Simulation summary

a parallel bilayer of H-WTe2 on SnS2 in AbC BcB stacking, sites lettered from the bottom, anions in capitals, strained to a common lattice by rev-vdW-DF2 (remark: not checked against measurements; rough, as the gap is nearly or fully closed; sensitive to the choice of valence shells) => energy relative to AbC AbA stacking -10.86 meV per unit cell, vdW gap d<sub>vdW</sub> (atomic plane to atomic plane) 3.131 Å
a parallel bilayer of H-WTe2 on PtS2 midway between AbC AbA and AbC BcB stacking, sites lettered from the bottom, anions in capitals, strained to a common lattice by HSE06-D3(BJ) on r²SCAN+rVV10 geometries (remark: not checked against measurements; sensitive to the layer spacing, which this method didn't relax) => energy relative to AbC AbA stacking 28.94 meV per unit cell